First-principles data

HSE06 predicts that Hf2TiC2 (C2/m) has a density of states within about 0.2 eV of the Fermi energy of 0.263 states/eV per atom.